First-principles data

formula; space group; method; result
Mg2Cd2S3Se; P4/mmm; PET-OMat-S (machine-learned potential); "elastic constant C44 36.84 GPa; Poisson's ratio (Hill average) 0.263; longitudinal speed of sound in a polycrystal 5.077 km/s; transverse speed of sound in a polycrystal 2.881 km/s; elastic Debye temperature 349.9 K"
Ga3Al2N3As2; R3m, rhombohedral; PET-OMat-S (machine-learned potential); "elastic constant C44 50.55 GPa; Poisson's ratio (Hill average) 0.282; Vickers hardness (empirical estimate) 7.551 GPa"
Hf2Ta2C3; R3m, rhombohedral; PET-OMAD-S (machine-learned potential); "elastic constant C44 72.44 GPa; Poisson's ratio (Hill average) 0.295; longitudinal speed of sound in a polycrystal 5.020 km/s; transverse speed of sound in a polycrystal 2.705 km/s; elastic Debye temperature 382.8 K"
ZrMn6AlSn5; P-6m2, hexagonal; DFT (PBEsol); "elastic constant C44 73.15 GPa; largest spin moment on one atom 2.199 μB; Poisson's ratio (Hill average) 0.231"
Ag8In; I4/mmm; SevenNet-0 (machine-learned potential); "elastic constant C44 17.23 GPa; Poisson's ratio (Hill average) 0.424; longitudinal speed of sound in a polycrystal 3.292 km/s; transverse speed of sound in a polycrystal 1.197 km/s; elastic Debye temperature 153.1 K"
ordered Cd0.25Hg0.75Se; I-42m, tetragonal; PET-OMat-S (machine-learned potential); "elastic constant C44 21.82 GPa; Poisson's ratio (Hill average) 0.341; longitudinal speed of sound in a polycrystal 2.953 km/s; transverse speed of sound in a polycrystal 1.450 km/s; elastic Debye temperature 155.0 K"
Na2Li2SrP2; R-3m, rhombohedral; SevenNet-l3i5 (machine-learned potential); "elastic constant C44 24.04 GPa; Poisson's ratio (Hill average) 0.198; longitudinal speed of sound in a polycrystal 5.364 km/s; transverse speed of sound in a polycrystal 3.293 km/s; elastic Debye temperature 391.1 K"
TiTa4W5; P4/mmm, tetragonal; PET-MAD-S 1.6 (machine-learned potential); "elastic constant C44 56.17 GPa; Poisson's ratio (Hill average) 0.379; longitudinal speed of sound in a polycrystal 3.923 km/s; transverse speed of sound in a polycrystal 1.732 km/s; elastic Debye temperature 227.6 K"